First-principles data

Mn2VSe3 [P21/m] by r2SCAN+rVV10 -> average Bader volume of Mn 13.5 Å3, average Bader volume of V 11.8 Å3, average Bader volume of Se 29.8 Å3
GeO2 [C2221] by r²SCAN -> average Bader volume of Ge 7.8 Å3, average Bader volume of O 18.9 Å3
Cu2FeGeS4 [Pmn2_1] by r²SCAN -> average Bader volume of Cu 13.6 Å3, average Bader volume of Fe 13.0 Å3, average Bader volume of Ge 13.4 Å3, average Bader volume of S 23.5 Å3
HgVTeO6 [C2/c] by r²SCAN -> average Bader volume of Hg 20.2 Å3, average Bader volume of V 7.0 Å3, average Bader volume of Te 8.9 Å3, average Bader volume of O 13.9 Å3
Ba2Fe2Ge2N [C2/m] by r²SCAN -> average Bader volume of Ba 27.1 Å3, average Bader volume of Fe 14.8 Å3, average Bader volume of Ge 29.0 Å3, average Bader volume of N 14.9 Å3
TiTa2B4 [Immm] by r²SCAN -> average Bader volume of Ti 8.4 Å3, average Bader volume of Ta 12.9 Å3, average Bader volume of B 9.1 Å3
NbWMo [C2/m] by r²SCAN -> average Bader volume of Nb 14.4 Å3, average Bader volume of W 18.3 Å3, average Bader volume of Mo 16.5 Å3
La4MgIn12 [Im-3m] by r²SCAN -> average Bader volume of La 24.9 Å3, average Bader volume of Mg 7.7 Å3, average Bader volume of In 29.2 Å3
YPoBr [Pmmn] by r2SCAN+rVV10 -> average Bader volume of Y 16.3 Å3, average Bader volume of Po 49.0 Å3, average Bader volume of Br 41.9 Å3
Sr2AgUS5 [Cmc2_1] by r2SCAN+rVV10 -> average Bader volume of Ag 20.2 Å3, average Bader volume of Sr 19.1 Å3, average Bader volume of U 18.5 Å3, average Bader volume of S 28.2 Å3
K2CdSb(SH)S3 [P-1] by r2SCAN+rVV10 -> average Bader volume of K 21.5 Å3, average Bader volume of Cd 19.9 Å3, average Bader volume of Sb 26.0 Å3, average Bader volume of H 7.5 Å3, average Bader volume of S 33.2 Å3
C5H6N3NaO7 [P2_1/m] by r2SCAN+rVV10 -> average Bader volume of Na 8.7 Å3, average Bader volume of C 8.2 Å3, average Bader volume of O 16.2 Å3, average Bader volume of N 10.0 Å3, average Bader volume of H 2.8 Å3
Nb2PTe2 [R-3m] by r2SCAN+rVV10 -> average Bader volume of Nb 14.1 Å3, average Bader volume of P 18.9 Å3, average Bader volume of Te 34.4 Å3
LaAgTeSe [P2_1/c] by r2SCAN+rVV10 -> average Bader volume of Ag 20.6 Å3, average Bader volume of La 22.3 Å3, average Bader volume of Te 34.0 Å3, average Bader volume of Se 29.4 Å3
Zn2NiIrO6 [P2_1/c] by r2SCAN+U -> average Bader volume of Zn 9.0 Å3, average Bader volume of Ni 8.6 Å3, average Bader volume of Ir 10.5 Å3, average Bader volume of O 10.6 Å3
Y4AlSeS2 [P2/m] by r²SCAN -> average Bader volume of Y 16.4 Å3, average Bader volume of Al 33.7 Å3, average Bader volume of Se 31.4 Å3, average Bader volume of S 28.2 Å3